Compound, Symmetry, Functional, Mass density [g/cm3], Energy above the convex hull of competing phases [meV/atom], Cohesive energy per atom [eV per atom], N(E_F) [per eV per atom]
CoFe4B3, Cmcm, r2SCAN meta-GGA, 7.30, 34, 5.47, 0.42
ScZnCH, R-3m, r2SCAN meta-GGA, 4.72, 159, 4.18, 0.08